Computed values

## Mg2Te3Zn in Cc, monoclinic
r²SCAN results
αV/3 at room temperature (r2SCAN, full QHA): 7.0 10⁻⁶/K
proportion of the positive part of the thermal expansion coefficient α at room temperature cancelled by phonons with Grüneisen parameter γ < 0, from the r2SCAN functional: 31 %

## BaSr2Y6O12 in P-6
r²SCAN results
αV/3 at room temperature (r2SCAN, full QHA): 10.2 10⁻⁶/K
proportion of the positive part of the thermal expansion coefficient α at room temperature cancelled by phonons with Grüneisen parameter γ < 0, from the r2SCAN functional: 0.00 %

## c-BN
r²SCAN results
αV/3 at room temperature (r2SCAN, full QHA): 1.8 10⁻⁶/K
proportion of the positive part of the thermal expansion coefficient α at room temperature cancelled by phonons with Grüneisen parameter γ < 0, from the r2SCAN functional: 0.00 %
measured: linear thermal expansion coefficient 3.5 10⁻⁶/K (cubic)

## Sb4Te3 in R-3m, rhombohedral
r2SCAN+rVV10 results
αV/3 at room temperature (r2SCAN, full QHA): 19.3 10⁻⁶/K
absolute ratio of negative- to positive-Grüneisen mode contributions to thermal expansion at room temperature, calculated with vdW-corrected r²SCAN: 0.00 %

## C4HfTa3 in Pm-3m, cubic
r²SCAN results
αV/3 at room temperature (r2SCAN, full QHA): 6.4 10⁻⁶/K
proportion of the positive part of the thermal expansion coefficient α at room temperature cancelled by phonons with Grüneisen parameter γ < 0, from the r2SCAN functional: 0.00 %

## ErOSi in R-3m, rhombohedral
r²SCAN results
αV/3 at room temperature (r2SCAN, full QHA): 7.6 10⁻⁶/K
proportion of the positive part of the thermal expansion coefficient α at room temperature cancelled by phonons with Grüneisen parameter γ < 0, from the r2SCAN functional: 0.00 %
lowest linear thermal expansion coefficient in any direction at room temperature (r2SCAN): 6.0 10⁻⁶/K
largest principal thermal expansion coefficient at room temperature calculated with r2SCAN: 10.3 10⁻⁶/K

## ZnSb4O9 in P2/c
r²SCAN results
αV/3 at room temperature (r2SCAN, full QHA): 5.5 10⁻⁶/K
proportion of the positive part of the thermal expansion coefficient α at room temperature cancelled by phonons with Grüneisen parameter γ < 0, from the r2SCAN functional: 5 %
lowest linear thermal expansion coefficient in any direction at room temperature (r2SCAN): -13.1 10⁻⁶/K
largest principal thermal expansion coefficient at room temperature calculated with r2SCAN: 16.5 10⁻⁶/K